{"compound": "V2SnO7", "space_group": "Pa-3, #205", "method": "r2SCAN+U+rVV10", "heat of formation [eV/atom]": -2.15}
{"compound": "D03 W3Ta", "method": "r2SCAN+rVV10", "heat of formation [eV/atom]": -0.09}
{"compound": "LaCa3N3", "space_group": "P63/mmc, #194", "method": "r2SCAN", "heat of formation [eV/atom]": -1.04}
{"compound": "Ni4Pd", "space_group": "Immm", "method": "r2SCAN", "heat of formation [eV/atom]": 0.04}
{"compound": "V5Ru", "space_group": "Cmmm", "method": "r2SCAN", "heat of formation [eV/atom]": -0.24}
{"compound": "Mg2Ga3S6", "space_group": "P1", "method": "HSE06", "heat of formation [eV/atom]": -1.03}
{"compound": "Mn6NbGe6", "space_group": "P6/mmm, #191", "method": "r2SCAN", "heat of formation [eV/atom]": -0.19}
{"compound": "V4O9", "space_group": "Pbcn, #60", "method": "r2SCAN+U", "heat of formation [eV/atom]": -2.37}
{"compound": "Sn3Mg3Sb2I12", "space_group": "P3m1, #156", "method": "r2SCAN+rVV10", "heat of formation [eV/atom]": -0.76}
{"compound": "Zn5SbO7F", "space_group": "Pmn21, #31", "method": "HSE06", "heat of formation [eV/atom]": -1.62}
{"compound": "La2Hf3NTe2", "space_group": "I4/mmm", "method": "r2SCAN", "heat of formation [eV/atom]": -1.26}
{"compound": "PrC16Br2", "space_group": "Pmma, #51", "method": "r2SCAN+rVV10", "heat of formation [eV/atom]": -0.28}